r2SCAN+D3(BJ) run on C4H9NO4Se in Pc, monoclinic, 4 GPa finished: computed minimum vertical band gap = 3.942 eV
PET-MAD-S 1.6 (machine-learned potential) run on Zr3NbC2N2 in R-3m, rhombohedral finished: G_VRH = 156.7 GPa, Young's modulus E in the Hill approximation = 383.3 GPa, elastic stiffness c11 = 431.9 GPa, elastic stiffness c12 = 114.7 GPa, elastic stiffness c13 = 143.6 GPa, elastic stiffness c33 = 406.7 GPa
DFT-r2SCAN run on YbRh3B2 in P6/mmm, hexagonal finished: volume per atom = 13 A^3/atom
SevenNet-l3i5 (machine-learned potential) run on Sr2Mg2ZnAu3Ga4 in Cm, monoclinic finished: volume per atom = 22 A^3/atom
DFT-HSE06 run on K2PbCl4 in C2/m, monoclinic finished: volume per atom = 32 A^3/atom
TPSS run on LiSbO2 in P4/nmm, tetragonal finished: m_h* (harmonic average over directions) = 0.520 mₑ, 50th-percentile optical transition energy = 3.953 eV
DFT-HSE06 run on NpPd2Si2 in I4/mmm, tetragonal, (110) in-plane biaxial strain of +3.6% (remark: not the ground state) finished: volume per atom = 18 A^3/atom
r2SCAN+rVV10 run on MoPt2Te6 in C2/m, monoclinic finished: computed E_gap = 0.0 eV
DFT-PBEsol run on InB2NAsP in Pm finished: strong optical absorption onset E_onset at 10 μm⁻¹ = 2.333 eV, spectral reflectance at 589 nm = 32.67 %, refractive index n (λ = 589 nm) = 3.634, extinction coefficient k at 589 nm = 0.342, refractive index n (λ = 193 nm) = 2.165, extinction coefficient k at 193 nm = 2.615
PET-OMat-S (machine-learned potential) run on MgGa2Se3Te in C2 finished: volume per atom = 28 A^3/atom
r2SCAN+D3(BJ) run on C3H5AuClN in P21/m finished: m_h* (harmonic average over directions) = 3.354 mₑ
DFT-PBEsol run on Zr2RuPt3Si4 in P-4m2, tetragonal, 5 GPa finished: density of states within about 0.2 eV of the Fermi energy = 0.332 states/eV per atom
DFT-r2SCAN run on Cs2SnO2 in P-1, triclinic, lattice fixed to that of Cs2PbO2 finished: m_h* (harmonic average over directions) = 1.458 mₑ
HSEsol run on YCr2AlO6 in R3, R3 order with 62% unlike pairs (remark: not the ground state) finished: computed E_gap = 4.2 eV
PBEsol+DMFT run on HfCr4Al3 in P4/mmm, on the lattice of TaCr4Al3 finished: largest screened d-shell local moment in the paramagnetic phase = 2.591 μ_B, instantaneous d-shell moment (maximum over sites) = 3.069 μ_B
PET-OMat-S (machine-learned potential) run on Ta8Ru3Zn in P4/mmm finished: volume per atom = 17 A^3/atom
MS1 run on LaO2 in C2/m, monoclinic finished: volume per atom = 16 A^3/atom
rev-vdW-DF2 run on PbBi2S4 in R-3m, -3% biaxial strain in the (0001) plane, other dimensions held finished: E_strain = 18.86 meV atom⁻¹, average in-plane stress (tensile positive) = -3.997 GPa
DFT-PBEsol run on Ti4InSn in P-6m2 finished: volume per atom = 18 A^3/atom
DFT-HSE06 run on MgPbZn4Te6 in P3m1 finished: volume per atom = 32 A^3/atom
SevenNet-0 (machine-learned potential) run on NbMoB2 in Amm2, orthorhombic (remark: without LO-TO splitting) finished: highest-frequency Γ mode without LO–TO splitting = 574 1/cm
DFT-HSE06 run on La2Fe17 in R-3m, +2% biaxial strain in the (0001) plane finished: computed E_gap = 0.0 eV
HSE12s run on V2Ru3Ir3 in R-3m, rhombohedral, [0001], [11-20] shear strain component = +3.6% finished: computed E_gap = 0.0 eV
DFT (LDA) run on C18H14O2S2 in P-1, triclinic, 4 GPa (remark: doubtful) finished: m_e* = 0.91 mₑ